Computed values

YPd3Al2 in P63/mmc, Co substituting for Pd (4-fold site), 1 in 24; DFT-HSE06 (remark: doubtful: it includes the strain energy of another functional's geometry); substitution energy 1.99 eV
Hf3Co3Ga in Cmcm, silicon substituting for gallium (Si_Ga), 1 out of 6; PET-MAD-S 1.6 (machine-learned potential); substitution energy -0.69 eV
cinnabar-type HgSe in P3221, nickel substituting for mercury (Ni_Hg), 1 out of 12; mBEEF (remark: doubtful: it includes the strain energy of another functional's geometry); substitution energy 1.17 eV
CuO in P42/mmc, silicon substituting for oxygen (Si_O), 1 out of 16; DFT-r2SCAN; substitution energy 2.99 eV
LaRu2Sb2 in Cmme, Mn substituting for Ru (5-fold site), 1 in 12; vdW-DF-cx (remark: doubtful: it includes the strain energy of another functional's geometry); substitution energy 0.69 eV
Ba2Cu6P3 in P-62m, Sr substituting for Ba, 1 in 6; DFT-PBEsol; substitution energy 0.11 eV
Hf3NbAl2C2 in P3m1, germanium substituting for aluminum (Ge_Al) (next to 6 Al, 3 Hf and 3 Nb), 1 out of 8; DFT-HSE06; substitution energy -0.33 eV
TaSi2 in P3212, bismuth substituting for silicon (Bi_Si), 1 out of 18; DFT-HSE06 (remark: doubtful: it includes the strain energy of another functional's geometry); substitution energy 3.30 eV